Simulation summary

Nb3Te2 [I4/mmm], S substituting for Te, 1 in 10 | r2SCAN+D3(BJ) | unit cell dimension a: 3.475 angstrom | c: 18.12 angstrom | avg. dopant–NN distance (5 neighbors): 2.586 angstrom | ΔV_atom/V_atom: -1.548 %
Mg₃Cd₂HgTe₆ [#156], Cd_Mg⁰ (site 3 of 3), relative to the pure elements, supercell of 48 atoms | PET-MAD-S 1.6+D3(BJ) (machine-learned potential) | defect formation enthalpy ΔH_f: 1.02 eV